Formula	Space group	System	Method	Remark	Result
hexagonal indium nitride	-	temperature: 300, mass of: N, mass: 1.0	Boltzmann equation in PET-MAD, on a structure that the potential relaxed and DFT didn't, with N's mass set to 1	without scattering by electrons	direction-averaged lattice thermal conductivity κ_lat at 300 K from the phonon BTE with a machine learning potential and one element's atomic mass altered 131.27 W m-1 K-1; lattice thermal conductivity along the most conductive direction at 300 K from the Boltzmann transport equation (machine-learned potential, atomic mass of one element changed) 149.67 W m-1 K-1; Boltzmann-transport lattice thermal conductivity κl along the poorest-conducting direction at 300 K from a machine-learned force field after mass substitution on one element 122.06 W m-1 K-1; MLIP-BTE phonon thermal conductivity anisotropy factor (highest/lowest direction) at 300 K with one element's atomic mass modified 1.23; MLIP-BTE mean phonon thermal conductivity κph at 300 K with no isotopic disorder and the atomic mass of one element replaced 133.05 W m-1 K-1; κ_lat(300 K) along the a axis from the BTE with MLIP force constants and mass substitution on one element 122.06 W m-1 K-1
Cs2Ga2TaVO9	P21/m	temperature: 300, mass of: V, mass: 74.9	Boltzmann equation in PET-MAD, on a structure that the potential relaxed and DFT didn't, with V's mass set to 74.9	-	direction-averaged lattice thermal conductivity κ_lat at 300 K from the phonon BTE with a machine learning potential and one element's atomic mass altered 1.19 W m-1 K-1; lattice thermal conductivity along the most conductive direction at 300 K from the Boltzmann transport equation (machine-learned potential, atomic mass of one element changed) 1.32 W m-1 K-1; Boltzmann-transport lattice thermal conductivity κl along the poorest-conducting direction at 300 K from a machine-learned force field after mass substitution on one element 1.08 W m-1 K-1; MLIP-BTE phonon thermal conductivity anisotropy factor (highest/lowest direction) at 300 K with one element's atomic mass modified 1.22; MLIP-BTE mean phonon thermal conductivity κph at 300 K with no isotopic disorder and the atomic mass of one element replaced 1.19 W m-1 K-1; average phonon linewidth-to-frequency ratio at 300 K from the Boltzmann transport equation using a machine-learned potential with the mass of one element altered 3.89 %
AlBiTeZn	R3m, #160	temperature: 300, mass of: Al, mass: 114.8	Boltzmann equation in PET-MAD, on a structure that the potential relaxed and DFT didn't, with Al's mass set to 114.8	-	direction-averaged lattice thermal conductivity κ_lat at 300 K from the phonon BTE with a machine learning potential and one element's atomic mass altered 12.47 W m-1 K-1; lattice thermal conductivity along the most conductive direction at 300 K from the Boltzmann transport equation (machine-learned potential, atomic mass of one element changed) 13.17 W m-1 K-1; Boltzmann-transport lattice thermal conductivity κl along the poorest-conducting direction at 300 K from a machine-learned force field after mass substitution on one element 11.07 W m-1 K-1; MLIP-BTE phonon thermal conductivity anisotropy factor (highest/lowest direction) at 300 K with one element's atomic mass modified 1.19; MLIP-BTE mean phonon thermal conductivity κph at 300 K with no isotopic disorder and the atomic mass of one element replaced 12.59 W m-1 K-1; average phonon linewidth-to-frequency ratio at 300 K from the Boltzmann transport equation using a machine-learned potential with the mass of one element altered 0.87 %
CuO3Ta	C2/m, #12	temperature: 300, mass of: Cu, mass: 254.0	Boltzmann equation in PET-MAD, on a structure that the potential relaxed and DFT didn't, with Cu's mass set to 254	-	direction-averaged lattice thermal conductivity κ_lat at 300 K from the phonon BTE with a machine learning potential and one element's atomic mass altered 2.26 W m-1 K-1; lattice thermal conductivity along the most conductive direction at 300 K from the Boltzmann transport equation (machine-learned potential, atomic mass of one element changed) 3.67 W m-1 K-1; Boltzmann-transport lattice thermal conductivity κl along the poorest-conducting direction at 300 K from a machine-learned force field after mass substitution on one element 1.37 W m-1 K-1; MLIP-BTE phonon thermal conductivity anisotropy factor (highest/lowest direction) at 300 K with one element's atomic mass modified 2.67; MLIP-BTE mean phonon thermal conductivity κph at 300 K with no isotopic disorder and the atomic mass of one element replaced 2.29 W m-1 K-1; average phonon linewidth-to-frequency ratio at 300 K from the Boltzmann transport equation using a machine-learned potential with the mass of one element altered 2.90 %
Ga2GeMgN4	I-42m, #121	temperature: 300, mass of: N, mass: 32.0	Boltzmann equation in PET-MAD, on a structure that the potential relaxed and DFT didn't, with N's mass set to 32	-	direction-averaged lattice thermal conductivity κ_lat at 300 K from the phonon BTE with a machine learning potential and one element's atomic mass altered 66.06 W m-1 K-1; lattice thermal conductivity along the most conductive direction at 300 K from the Boltzmann transport equation (machine-learned potential, atomic mass of one element changed) 66.08 W m-1 K-1; Boltzmann-transport lattice thermal conductivity κl along the poorest-conducting direction at 300 K from a machine-learned force field after mass substitution on one element 66.03 W m-1 K-1; MLIP-BTE phonon thermal conductivity anisotropy factor (highest/lowest direction) at 300 K with one element's atomic mass modified 1.00; MLIP-BTE mean phonon thermal conductivity κph at 300 K with no isotopic disorder and the atomic mass of one element replaced 70.10 W m-1 K-1; average phonon linewidth-to-frequency ratio at 300 K from the Boltzmann transport equation using a machine-learned potential with the mass of one element altered 0.26 %
Mg3O8P2	P2_1/c, #14	temperature: 300, mass of: Mg, mass: 65.4	Boltzmann equation in PET-MAD, on a structure that the potential relaxed and DFT didn't, with Mg's mass set to 65.4	-	direction-averaged lattice thermal conductivity κ_lat at 300 K from the phonon BTE with a machine learning potential and one element's atomic mass altered 4.87 W m-1 K-1; lattice thermal conductivity along the most conductive direction at 300 K from the Boltzmann transport equation (machine-learned potential, atomic mass of one element changed) 6.22 W m-1 K-1; Boltzmann-transport lattice thermal conductivity κl along the poorest-conducting direction at 300 K from a machine-learned force field after mass substitution on one element 3.92 W m-1 K-1; MLIP-BTE phonon thermal conductivity anisotropy factor (highest/lowest direction) at 300 K with one element's atomic mass modified 1.58; MLIP-BTE mean phonon thermal conductivity κph at 300 K with no isotopic disorder and the atomic mass of one element replaced 4.95 W m-1 K-1; average phonon linewidth-to-frequency ratio at 300 K from the Boltzmann transport equation using a machine-learned potential with the mass of one element altered 1.50 %
Sm3LuO6	Ia-3	temperature: 300, mass of: Lu, mass: 150.4	Boltzmann equation in PET-OMat, on a structure that the potential relaxed and DFT didn't, with Lu's mass set to 150.4	-	direction-averaged lattice thermal conductivity κ_lat at 300 K from the phonon BTE with a machine learning potential and one element's atomic mass altered 8.49 W m-1 K-1; lattice thermal conductivity along the most conductive direction at 300 K from the Boltzmann transport equation (machine-learned potential, atomic mass of one element changed) 8.49 W m-1 K-1; Boltzmann-transport lattice thermal conductivity κl along the poorest-conducting direction at 300 K from a machine-learned force field after mass substitution on one element 8.49 W m-1 K-1; MLIP-BTE phonon thermal conductivity anisotropy factor (highest/lowest direction) at 300 K with one element's atomic mass modified 1.00; MLIP-BTE mean phonon thermal conductivity κph at 300 K with no isotopic disorder and the atomic mass of one element replaced 8.57 W m-1 K-1; average phonon linewidth-to-frequency ratio at 300 K from the Boltzmann transport equation using a machine-learned potential with the mass of one element altered 2.00 %
CsHfKO3	Pnma, #62	temperature: 300, mass of: K, mass: 133.0	Boltzmann equation in PET-MAD, on a structure that the potential relaxed and DFT didn't, with K's mass set to 133	-	direction-averaged lattice thermal conductivity κ_lat at 300 K from the phonon BTE with a machine learning potential and one element's atomic mass altered 1.44 W m-1 K-1; lattice thermal conductivity along the most conductive direction at 300 K from the Boltzmann transport equation (machine-learned potential, atomic mass of one element changed) 2.58 W m-1 K-1; Boltzmann-transport lattice thermal conductivity κl along the poorest-conducting direction at 300 K from a machine-learned force field after mass substitution on one element 0.79 W m-1 K-1; MLIP-BTE phonon thermal conductivity anisotropy factor (highest/lowest direction) at 300 K with one element's atomic mass modified 3.28; MLIP-BTE mean phonon thermal conductivity κph at 300 K with no isotopic disorder and the atomic mass of one element replaced 1.44 W m-1 K-1; average phonon linewidth-to-frequency ratio at 300 K from the Boltzmann transport equation using a machine-learned potential with the mass of one element altered 3.20 %